[HSE06 on r²SCAN geometries] amorphous In-Ga-Zn oxide (In:Ga:Zn = 4:2:3), O atom (bonded to 1 In and 3 Zn; 3.33 Å from the defect) at interstitial H (charge -1; as a hydroxyl; nearest metals Zn at 2.3 Å, Zn at 2.5 Å, Zn at 2.7 Å, In at 2.7 Å and In at 2.8 Å) (remark: such values missed their lab check; a learned potential made the glass; it may ionize in a larger cell; metals trap two of the electrons, and in HSE06 such forms are almost never as stable as charge +1; the sign means little, as η is near 1): quadrupole coupling C_Q of ¹⁷O = 2.96 MHz
[r2SCAN] Ru (P6_3/mmc, hexagonal), unsupported 0.64-nm-thick nanosheet with (0001) faces, made, slab of 3 atomic layers, ordered F adlayer (7.9 atoms/nm²) on the top surface, 300 K, transport along [1-100] (remark: not checked against measurements): ballistic conductance per width (Fermi level shifted by -0.2 eV) = 12.3 G₀/nm, ballistic conductance per width (Fermi level shifted by -0.1 eV) = 12.0 G₀/nm, ballistic conductance per width (Fermi level shifted by +0.1 eV) = 11.9 G₀/nm, ballistic conductance per width (Fermi level shifted by +0.2 eV) = 11.8 G₀/nm
[r²SCAN+rVV10] short-circuited Pt(001)/PbTiO3(001)/Pt(001) capacitor with a tetragonal P4mm film, 17 cation planes thick, ending in PbO, fcc Pt strained to fit the film, abrupt single-domain model, with Ca in place of all the outermost cations at its top interface, polarized toward the top interface, planes counted from the interface that the polarization points away from (remark: not checked against measurements): density of states at the Fermi level in cation plane 13 = 0.00097 per eV per cation, density of states at the Fermi level in cation plane 14 = 0.15 per eV per cation, density of states at the Fermi level in cation plane 15 = 0.00093 per eV per cation, density of states at the Fermi level in cation plane 16 = 0.078 per eV per cation, density of states at the Fermi level in cation plane 17 = 0.026 per eV per cation
[ωB97M-V/C-PCM//B3LYP-D4] reaction Si(NH2)3(NHSiF3) + H2O → SiF3(NH2) + Si(OH)(NH2)3 in aqueous solution, 1 molar in pure water, molecules treated as undissociated, explicit solvent omitted (remark: checked against only a few measurements): Gibbs energy of reaction at 25 °C = -42.6 kJ/mol
[HSE06] h-BN (P6_3/mmc, hexagonal), Mn interstitial (remark: a lower state may be missing; this method missed its lab check on levels): zero phonon line (electron capture at charge +2) = 3.58 eV, relaxation energy (electron capture at charge +2) = 0.42 eV, mean phonon energy (electron capture at charge +2) = 117 meV, lower bound on the Huang Rhys factor (electron capture at charge +2) = 3.6, classical barrier to nonradiative capture (electron capture at charge +2) = 5.86 eV, emission peak if radiative (electron capture at charge +2) = 3.15 eV
[r²SCAN+rVV10] bare W(110), reaction [S]* + HfI4 → I* + [S]HfI3* at a full inhibitor layer of butanethiol (bound by BuSH → C4H9* + S* + ½ H2; 2.7 per nm²), 1.48 nm² cell (remark: not checked against measurements): reaction energy (from the separated reactants to the adsorbed products) = -0.80 eV, reaction energy (from the separated reactants to the separated products) = 3.71 eV
[r²SCAN+rVV10] Ir(111) slab, initially bare, with N surface coverage of 7.9 atoms per square nanometre, reaction 1/2 N2(g) → N(surface), surface area of 0.76 nm² per cell (remark: this method missed its lab check): mean reaction energy (from zero up to this coverage) = 0.10 eV, mean reaction energy (from 5.2 per nm² up to this coverage) = 0.71 eV
[r2SCAN] Si substituting for Ni at the (111) twin boundary in MnP-type NiSi, substituting for Ni 2.5 Å from the boundary plane, one antisite atom per 1.14 nm² (remark: not checked against measurements): segregation energy from a substitutional site in bulk NiSi (negative if bound) = -0.42 eV
[transition-state theory on rev-vdW-DF2//r²SCAN+rVV10] a-WO3 with 4.1 OH/nm² (W native oxide model), reaction MoO2Br2 → MoO2Br* + Br*, 1.46 nm² supercell, gas pressure 10 Pa (remark: this method missed its lab check on sticking probabilities; a lower path may exist; a structure isn't fully relaxed; one patch of a glass that a learned potential made; the product can fall back, so it assumes a further step that takes 1 s; the saddle may be that of another motion; with estimated vibrations): log10 of the net rate per site in s⁻¹, ignoring competing reactions (150 °C) = -9.0, log10 of the net rate per site in s⁻¹, ignoring competing reactions (250 °C) = -10.0, log10 of the net rate per site in s⁻¹, ignoring competing reactions (350 °C) = -10.7, log10 of the net rate per site in s⁻¹, ignoring competing reactions (450 °C) = -11.2
[rev-vdW-DF2 on r²SCAN+rVV10 geometries] CH2-bridged OSG (SiCOH) with CH2 at 25% of the bridging sites (modeled as Si32C16O48H32), reaction Si-C + H2 → Si-H + H-C of one molecule with one Si-C bond, attack on Si bonded to 1 O and 3 C, cleaving one 1.88 Å bond to C that carries 2 H and 2 Si, at 107°, 108° and 117° to that bond, site chosen for low TS energy (remark: not checked against measurements; the glass is a bond-switching model): energy of the molecule beside the bond before it reacts (relative to the free gas and the empty glass) = 0.03 eV
[r²SCAN+rVV10] HfO2 with the monoclinic P21/c structure and 6.25% cationic substitution by Ti, film constrained in plane to the (111) net of the polar phase, biaxially strained by -1%, own lowest-energy orientation, alloy modeled by one Hf30Ti2O64 SQS (remark: the monoclinic phase is strongly distorted): density = 9.808 g/cm³, effective polar phonon frequency = 300 cm-1
[scalar-relativistic PBE0] an isolated pair of neutral In and Pt atoms, lowest electronic state found, relative to the separate atoms (remark: not checked against measurements): interaction energy (0.9 Å apart) = 478.7 eV, interaction energy (1 Å apart) = 303.3 eV